{"formula": "tetragonal SnCd2SiN4", "sg": "I-4", "xc": "DFT-LDA", "remark": "without LO-TO splitting", "top zone-centre optical mode [cm⁻¹]": 800}
{"formula": "monoclinic diantimony trisulfide (Sb2S3)", "sg": "P2_1/c", "case": "ε_biax = +1.6% in the (010) plane", "xc": "rVV10", "remark": "without LO-TO splitting", "top zone-centre optical mode [cm⁻¹]": 319}
{"formula": "Be5STe4", "sg": "Imm2", "xc": "DFT (PBEsol)", "remark": "without LO-TO splitting", "top zone-centre optical mode [cm⁻¹]": 552}
{"formula": "hexagonal CuPdLa2Ge2", "sg": "P-6m2", "xc": "HISS", "remark": "without LO-TO splitting", "top zone-centre optical mode [cm⁻¹]": 221}
{"formula": "tetragonal PtPd2V", "sg": "P4/mmm", "case": "ε_biax = -0.8% in the (100) plane", "xc": "DFT (PBEsol)", "remark": "without LO-TO splitting", "top zone-centre optical mode [cm⁻¹]": 226}
{"formula": "trigonal Cu2SrTe2", "sg": "P-3m1", "xc": "SevenNet-l3i5 (machine-learned potential)", "remark": "without LO-TO splitting", "top zone-centre optical mode [cm⁻¹]": 147}
{"formula": "tetragonal AuLa2Sb", "sg": "P4/mmm", "xc": "PET-OMat-S (machine-learned potential)", "remark": "without LO-TO splitting", "top zone-centre optical mode [cm⁻¹]": 133}
{"formula": "tetragonal Pd5SiP", "sg": "P4/mmm", "xc": "PET-OMat-S (machine-learned potential)", "remark": "without LO-TO splitting", "top zone-centre optical mode [cm⁻¹]": 336}